DFT results

1. orthorhombic Ir3Rh3Pt2Al8 [Fmm2, #42], Fmm2 ordering, 57% unlike pairs: hybrid DFT (HSE06) density of states within about 0.4 eV of the Fermi level 0.202 states/eV per atom
2. orthorhombic Ca2PdIrIn [Pnma, #62]: BEEF-vdW density of states within about 0.4 eV of the Fermi level 0.458 states/eV per atom
3. Mn23C6 [Fm-3m], at 1.5 GPa: DFT-PBEsol (remark: doubtful) density of states within about 0.4 eV of the Fermi level 1.113 states/eV per atom, shear modulus (Hill average) 148.8 GPa, Young's modulus (Hill average) 377.6 GPa, elastic constant C11 472.0 GPa, elastic constant C12 172.9 GPa, elastic constant C44 148.3 GPa
4. trigonal Mg3Au2Hg2Sb4 [P-3m1, #164]: DFT-PBEsol (remark: doubtful: the average over energy may be far from the value at the Fermi level itself, and can even change the other way) density of states within about 0.4 eV of the Fermi level 0.360 states/eV per atom
5. rhombohedral NaCa3Ta4N8 [R-3m, #166]: WC density of states within about 0.4 eV of the Fermi level 0.300 states/eV per atom
6. tetragonal Ca3Mo2O7 [I4/mmm, #139]: r2SCAN+rVV10 density of states within about 0.4 eV of the Fermi level 0.386 states/eV per atom
7. trigonal Hf2TaZrS8 [P3m1, #156]: r2SCAN+rVV10 density of states within about 0.4 eV of the Fermi level 0.235 states/eV per atom, shear modulus (Hill average) 27.88 GPa, Young's modulus (Hill average) 67.95 GPa, elastic constant C11 151.7 GPa, elastic constant C12 32.14 GPa, elastic constant C13 8.86 GPa
8. rhombohedral Ca4Ir4Si3Ge [R3, #146]: HSE12s density of states within about 0.4 eV of the Fermi level 0.475 states/eV per atom
9. triclinic C14H12N2Te4 [P-1, #2], under 2 GPa: rVV10 density of states within about 0.4 eV of the Fermi level 0.099 states/eV per atom
10. In7NAs3Sb3 [R3m]: AM05 density of states within about 0.4 eV of the Fermi level 0.113 states/eV per atom
11. CoNi2Ag3Al6 [Pm]: r2SCAN+rVV10 density of states within about 0.4 eV of the Fermi level 0.265 states/eV per atom, spin polarisation near the Fermi level -7.13 %, largest spin moment on one atom 0.857 μB
12. tetragonal Au9AgIn2 [I4/mmm, #139], I4/mmm ordering, 67% unlike pairs: DFT (r2SCAN) density of states within about 0.4 eV of the Fermi level 0.306 states/eV per atom, energy relative to the P4/mmm order -4.303 meV/atom